{"compound": "gaseous Cr(OH)2", "system": "name: dihydroxochromium", "method": "binary-encounter-Bethe (BEB) theory on Hartree-Fock orbitals with an ωB97M-V threshold", "remark": "not checked against measurements; Hartree-Fock's electronic state may differ from DFT's", "total electron impact ionisation cross-section at 70 eV [Å²]": 6.84, "total electron impact ionisation cross-section at 100 eV [Å²]": 7.05, "total electron impact ionisation cross-section at 200 eV [Å²]": 6.19, "total electron impact ionisation cross-section at 500 eV [Å²]": 3.97, "total electron impact ionisation cross-section at 1000 eV [Å²]": 2.50}